DFT results

compound & symmetry & system & functional & remark & result \\
\hline
Si–O bond cleavage in Si(OSiH$_3$)F$_2$-OSiH$_3$ (a cluster model of SiO$_2$) by F⁻ in aqueous solution & - & no added explicit waters, c(etchant) = 1 mol dm⁻³, via an associative pathway & ωB97M-V/C-PCM//B3LYP-D4 & this method missed its lab check; with so few waters the separated reactants lie too high, so the etchant seems too reactive & ΔG of the reactant complex vs. separated reactants (25 °C) 15.3 kJ mol⁻¹; Gibbs free energy of the first transition state (Si-F bond formation) relative to the separated reactants at 25 °C 26.9 kJ mol⁻¹; ΔG of the adduct intermediate with respect to the separate reactants at 25 °C -88.5 kJ mol⁻¹; free energy of the product complex with respect to the isolated reactants at 25 °C 50.4 kJ mol⁻¹ \\
bare rutile GeO2(110) & - & etch step *Ge + *OH + HCl(g) → *Ge-Cl + H2O(g) (HCl turning OH into H2O; once the site has reacted with 1 HCl), 1.07 nm² cell & r2SCAN+rVV10 & sensitive to the slab's thickness & E$_{HOMO}$ − E$_{vac}$ of the slab (after the step, any gaseous product desorbed) -8.56 eV; slab LUMO energy vs. vacuum after reaction, with any gas-phase product removed -6.38 eV; change in outward dipole moment per cell after the reaction step and removal of any gaseous product, relative to the surface before the step -0.32 e Å \\
hydrolysis of the Si-Si bond in Si(SiH$_3$)(OH)$_2$-SiH$_3$ (a cluster model of silicon) in aqueous solution & - & neat H₂O, 6 added explicit H₂O, associative route other than the lowest-lying one located & ωB97M-V/SMD//B3LYP-D4 & this method missed its lab check & Δ‡G at 25 °C (greatest increase from the reactants or any preceding local minimum) 85.3 kJ mol⁻¹ \\
α-cristobalite SiO2(101) with 4.9 single silanols per nm² & - & O atom (in HIOSb; bonded to H and Sb; accepting an H bond from O, donating an H bond to O) of the adsorbed product of the step O-SbI2* + H2O → O-SbI(OH)* + HI (earlier: SbI3 binds at O-H and loses I as HI), coverage 0.61 per nm² & r2SCAN+rVV10 & the product may have lower forms & d(O–H) 0.98 Å; d(O–Sb) 1.95 Å; hydrogen-bond distance to the H of the donor O–H group 1.84 Å; H-bond distance between its own H and the accepting O atom 1.88 Å; height h above the top non-H atom of the adsorbate-free slab 1.5 Å \\
Al$_4$Sb$_3$As & P-43m & S$_\text{As}$ center, chemically ordered alloy, growth conditions giving the lowest formation energy, Δμ(S) = -2.1 eV, Δμ(As) = -1.22 eV with respect to elemental S and As & r2SCAN+rVV10 with HSE06 band edges + a hydrogenic model with r2SCAN's band mass & not checked against measurements & formation energy in the 0 charge state with the Fermi level at the valence band maximum 1.42 eV \\
wurtzite GaN & P63mc & P on N's site next to S on N's site, charge +1, atom: P with 4 Ga at 2.18 to 2.21 Å, part of the defect & PBEsol ΔSCF on r2SCAN geometries & such values missed their lab check, which had only other elements & P 2p binding energy minus that of phosphorus substituting for gallium in charge state +2 -5.29 eV \\
PF$_3$ adsorbed on the P-precovered (7.9 nm⁻²), Al/Rh-terminated RhAl(110) surface & - & A = 1.01 nm² & r2SCAN+rVV10//rev-vdW-DF2 & the same calculation in rev-vdW-DF2 missed its lab check on clean surfaces; the layer has a lower arrangement that the search missed; the search may have missed a lower arrangement of the layer & surface binding energy of the adsorbate, E$_b$ (negative if bound) -0.47 eV \\
amorphous InGaZnO$_4$ surface at a coverage of 6.9 OH per nm² & - & Ga atom (in CH3Ga; bonded to C, and to 3 O of the surface) of the adsorbed product of the step O-H* + O-GaMe2* → (O)2GaMe* + CH4 (earlier: GaMe3 binds at O-H and loses Me as CH4), adsorbed at an areal density of 0.86/nm² & HSE06 ΔSCF on r2SCAN+rVV10 geometries & its lab check passed, but had no case like this; one small patch, and a learned potential made the glass; the surface is metastable, as it has a lower form; the product may have lower forms & Ga 2p3/2 CLS relative to the substrate component 0.48 eV \\
amorphous In-Ga-Zn-O (In:Ga:Zn = 4:2:3) & - & O atom (neighbours Zn at 1.98 Å (which has 4 O), Zn at 2.03 Å (4 O), In at 2.10 Å (3 O), In at 2.17 Å (4 O); 2.88 Å from the defect) at an O vacancy holding one H (charge 0; as H on metal; the missing O was bonded to 2 In and 1 Zn; nearest metals Zn at 1.8 Å, In at 1.8 Å, In at 3.3 Å, Ga at 3.5 Å and In at 3.5 Å) & HSE06 on r2SCAN geometries & a learned potential made the glass; it may ionize in a larger cell; this form is never the stable one in HSE06 & l = 0 component of the spin population in the atom's PAW augmentation sphere 0.009 electrons; n$_p$↑ − n$_p$↓ within the atomic PAW sphere 0.065 electrons \\
product complex of the gas-phase abstraction Sc(N(CH3)2)3 + O → Sc(CH3NCH2)(N(CH3)2)2 + OH & - & triplet spin state & r2SCAN-D4//ωB97X-D3(BJ) & not checked against measurements & 298 K enthalpy referenced to the isolated reactants -428.5 kJ mol⁻¹ \\
outward N diffusion step at the CoSi(100) surface terminated by Co and Si & - & adsorbed nitrogen at 5.1 atoms per nm² (4 per cell), only the most loosely bound atom below the surface, moving from its most favorable site between 2.15 and 4.3 Å deep to the most favorable one at most 2.15 Å deep & rev-vdW-DF2 & not checked against measurements; the saddle leads to a state with another adatom moved; not the effective barrier, as the route passes a lower minimum that would trap the atom & saddle-point energy relative to the initial site, ZPE not included 0.97 eV \\
Al(CH$_3$)$_3$* → Al(CH$_3$)$_2$* + CH$_3$* over IrAl(110) terminated by Al and Ir, Cl precoverage 7.8 nm⁻² & - & A = 1.02 nm² & rev-vdW-DF2 & this method missed its lab check on clean surfaces' barriers; the layer rearranges into a higher form than its reference, and a lower one may exist; the clean surface was searched harder than the layer; only an estimate, as no saddle converged; it binds differently on the clean surface; the clean surface's value is doubtful & transition-state energy relative to that on the clean surface, both referenced to the gas phase 1.30 eV \\
reaction Ir(EtCp)(cod)* + H* → Ir(cod)* + EtCpH* on Ir(100) & - & EtCpH: 1-ethylcyclopentadiene, cod: 1,5-cyclooctadiene & harmonic transition-state theory on r2SCAN+rVV10//rev-vdW-DF2 & the same calculation in rev-vdW-DF2 missed its lab check on barriers; the path may rise further; only an estimate, as no saddle converged & log10 of the forward rate constant in site⁻¹ s⁻¹ at 200 °C and unit coverages 8.6; log10 of the forward rate constant in site⁻¹ s⁻¹ at 300 °C and unit coverages 9.3; log10 of the forward rate constant in site⁻¹ s⁻¹ at 400 °C and unit coverages 9.8; log10(k$_{rev}$/s⁻¹) at 300 °C, per site at unit coverages -19.2 \\
reaction Rh(acac)3(g) + 69/2 O3(g) → Rh(s) + 15 CO2(g) + 69/2 O2(g) + 21/2 H2O(g) & - & acac: acetylacetonate & ωB97M(2) with measured sublimation enthalpies & the same calculation in ωB97M-V missed its lab check & 298 K reaction enthalpy -138.63 eV \\
germanium & - & N$_\text{Ge}$-O$_\text{i}$ complex, at the measured lattice, charge +1, Cs symmetry, local vibrational mode: the 2nd highest of 5 & r2SCAN meta-GGA & - & fraction of the mode's kinetic energy localized on the defect's N atom 0.85; fraction of the mode's kinetic energy localized on the defect's O atom 0.07; squared amplitude of the normalized mass-weighted eigenvector on a Ge atom 1.75 Å from the defect O 0.04; displacement angle θ relative to ⟨110⟩ (defect N) 3 degrees \\
Si$_{0.5}$Ge$_{0.5}$(100)(2×1) with one F per dimer atom & - & etch step (*GeF)(*Si)2SiF + F(g) → (*Si)2SiF2 + *GeF• (F• breaking the Si-Ge dimer bond, from the Si side), Si site with starting neighbours F 1.59 Å, Si 2.35 Å, Si 2.36 Å, Ge 2.47 Å, cell area 1.22 nm² & r2SCAN+rVV10 & not checked against measurements; one random arrangement of the alloy & reaction energy ΔE$_r$ from the isolated reactants to the product -4.54 eV \\
intact Ga–O bond near the interface of amorphous SiO$_2$ on a β-Ga$_2$O$_3$(-201) substrate & - & 0.0 Å into the β-Ga2O3 from interface 1, total charge 0, reaction: Ga-O + NH3 → Ga-NH2 + H-O & HISS & one path at one site in one model; an end point may not be fully relaxed; the climb out of an intermediate well exceeds this barrier; more than one step, with one saddle converged; not checked against measurements & E$_{TS}$ − E$_{FS}$ 0.11 eV \\
V_O–2H complex near the interface of m-HfO$_2$(001) on a-SiO$_2$ & - & at a depth of 5.9 Å in monoclinic HfO$_2$ from interface 1 & HISS & one site in one model; its depth differs with its charge; not checked against measurements & energy required to remove 2 H as free atoms, with the charge staying at +2 6.30 eV; energy required to remove 2 H as free atoms, with the charge staying at +1 4.57 eV; energy required to remove 2 H as free atoms, with the charge staying at 0 5.57 eV; energy required to remove 2 H as free atoms, with the charge staying at -1 5.59 eV; energy required to remove 2 H as free atoms, with the charge staying at -2 6.13 eV; binding energy (positive if bound) relative to 2 free H atoms (Fermi level at mid-gap of monoclinic HfO2) 6.30 eV \\
carbon & Fd-3m & In$_\text{C}$ center, total magnetic moment 2 μB for q = +1 and 1 μB for q = 0 & r2SCAN meta-GGA & the carrier changes its orbital on the way; such barriers missed their lab check, and real ones can be far lower & Marcus barrier for hole capture in charge state 0 0.24 eV \\
rutile TiO2 & P42/mnm & Cr on Ti's site, charge -1, spin 3/2, about D2h symmetry & r2SCAN on HSE06 geometries & - & spin population summed over all Cr atoms 2.74 electrons; spin population summed over all O atoms 0.11 electrons; spin population summed over all Ti atoms 0.15 electrons \\
unfunctionalized TiN(100) & - & ordered monolayer of C6H6O (R-OH → RO* + ½ H2, R = phenyl) & BEEF-vdW on rev-vdW-DF2 geometries & not checked against measurements; a small difference, which magnifies errors; at one density or more, a ring has leant over, and binds through its carbons & ΔE$_{rxn}$ per additional molecule for a coverage change from 3.20 to 3.74 nm⁻² (exothermic if negative) -1.3 eV \\
amorphous InGaO_x (In/Ga = 2/1) & - & O atom (neighbours Ga at 1.82 Å (which has 4 O), Ga at 1.94 Å (5 O), In at 2.16 Å (6 O)), defect-free quenched configuration #5 & r2SCAN meta-GGA & not checked against measurements; a learned potential made the glass & initial-state oxygen 1s core-electron binding energy minus its mean value in the film without defects -0.51 eV \\
reaction RuCp2(g) + 17/7 Al(CH3)3(g) → RuAl(s) + 10/7 Al(CH3)2Cp(g) + CpH(g) + 1/2 H2(g) + 16/7 CH4(g) & - & - & ωB97M-V with measured sublimation enthalpies and rev-vdW-DF2's formation energy of the solid & this method missed its lab check & 298 K reaction enthalpy -1.73 eV \\
amorphous In-Ga oxide (In:Ga = 1:5) & - & O atom (bonded to 1 In and 2 Ga; 2.37 Å from the defect) at an O vacancy (charge +2; the missing O was bonded to 3 Ga; nearest metals Ga at 1.6 Å, Ga at 2.4 Å, Ga at 3.1 Å, In at 3.3 Å and Ga at 3.6 Å) & HSE06 on r2SCAN geometries & such values missed their lab check; a learned potential made the glass; includes a lasting rearrangement of the glass & electric quadrupole coupling constant C_Q of the O-17 nucleus -4.55 MHz \\